At the PBEsol level, the point defect Hᵢ in AlSb in F4̄3m, #216 (in the q = +1 charge state) shows a distance from H to Al (the nearest Al) of 1.78 Å, a distance from H to Sb (the nearest Sb) of 1.79 Å, a distance from H to Sb (the 2nd to 3rd nearest Sb) of 3.43 Å, a distance from H to Sb (the 4th nearest Sb) of 3.46 Å, a distance from H to Al (the 2nd nearest Al) of 3.47 Å and a distance from H to Al (the 3rd to 4th nearest Al) of 3.50 Å.